ZrPN3 (Amm2) / PBEsol / Θ$_D$ (elastic): 537.8 K